Calculated properties

## TlAsS₂(001)/praseodymium oxyiodide (001)
r²SCAN+rVV10 results
W_sep: 0.248 J m-2
shortest distance across the interface: 3.65 angstrom
interfacial dipole energy: 0.123 eV

## KPrO₂(10-14)/strontium metaantimonate (10-12) heterostructure
r²SCAN+rVV10 with HSE06 band edges results
remark: 4f levels left out
hole barrier from KPrO₂ into SrSb₂O₆: 1.47 eV
electron barrier from SrSb₂O₆ into KPrO₂: 1.63 eV

## gallium fluoride (10-14)/strontium pyroniobate (010)
r²SCAN+rVV10 results
W_sep: 1.02 J m-2
shortest distance across the interface: 1.99 angstrom
interfacial dipole energy: 3.52 eV

## Fm-3m Fe3Si(100) on R-3m NaYS2(10-14)
r²SCAN+rVV10 with HSE06 band edges results
remark: this method failed a lab check: a barrier's change between two metals on one substrate
n-SBH: 0.713 eV
p-SBH: 2.47 eV

## aluminum oxychloride/molybdenum diselenide bilayer
r²SCAN+rVV10 with HSE06 band edges results
remark: this method failed a lab check: barrier for holes
hole barrier from MoSe₂ into AlOCl: 3.29 eV

## yttrium oxyiodide/bismuth selenide bilayer
r²SCAN+rVV10 with HSE06 band edges results
remark: this method failed a lab check: barrier for holes
hole barrier from Bi₂Se₃ into YOI: 0.558 eV

## Pnma SrRuO3(010) on Fm-3m CoSi2(110)
r²SCAN+rVV10 results
W_sep: 3.27 J m-2
shortest distance across the interface: 1.68 angstrom
contact potential difference (CPD): -0.254 eV

## junction between zinc selenide and AlGaAs (Al content 93.75%), pseudomorphic on Ge(110)
HSE06+SOC results
remark: this method failed a lab check: barrier for electrons
electron barrier from ZnSe into Al₀.₉₃₇₅Ga₀.₀₆₂₅As: 0.185 eV

## platinum(111)/AlInN₂(010) [wurtzite (10-10)]
r²SCAN+rVV10 results
shortest distance across the interface: 2.10 angstrom
interfacial dipole energy: 1.25 eV

## rhombohedral Y₂N (space group R-3m, #166)
r2SCAN results
average volume per atom: 21 Å3/atom

## Pbca ZnSb(100) on Fd-3m Ge(100)
r²SCAN+rVV10 results
W_sep: 1.27 J m-2
shortest distance across the interface: 2.61 angstrom
interfacial dipole energy: 0.0824 eV

## GaS on MoSTe
r²SCAN+rVV10 with HSE06 band edges results
remark: this method failed a lab check: barrier for holes
hole barrier from MoSTe into GaS: 2.07 eV